Computed values

Ba4PC [P2/m]; MACE-MPA-0 (machine-learned potential) (remark: without LO-TO splitting); highest optical phonon frequency at Γ: 281 1/cm
MnCo₃Fe₂ [P4mm, no. 99]; SevenNet-0 (machine-learned potential) (remark: without LO-TO splitting); highest optical phonon frequency at Γ: 330 1/cm
KZnSb [P63/mmc]; DFT (PBEsol) (remark: without LO-TO splitting); highest optical phonon frequency at Γ: 210 1/cm
HfZn₃Mg₃O₈ [C2/m, no. 12]; SevenNet-l3i5 (machine-learned potential); heat of formation: -2.21 eV/atom
ordered K₀.₅Rb₁.₅PtH₂ [P4̄m2, no. 115]; r2SCAN+D3(BJ)-ATM; heat of formation: -0.38 eV/atom
VZnAgO₄ [I4̄, no. 82]; DFT (PBEsol); static dielectric constant ε_0: 8.8
GaCu₂Mg [Fm3̄m, no. 225]; hybrid DFT (HSE06); density of states within about 0.2 eV of the Fermi energy: 0.172 states/eV per atom; mean Fermi velocity ⟨v_F⟩: 15.30 10⁵ m/s
Ca₂C₃ [C2/m, no. 12]; r2SCAN+rVV10; heat of formation: -0.34 eV/atom